DFT results

formula  symmetry  functional  result
Ca2SnF8  C2/m  r²SCAN  mean interatomic distance between calcium and its 8 nearest neighbouring atoms 2.388 angstrom
SrCa3Bi6  C2  GGA-PBEsol  mean interatomic distance between calcium and its 8 nearest neighbouring atoms 3.395 angstrom; mean interatomic distance between strontium and its 8 nearest neighbouring atoms 3.461 angstrom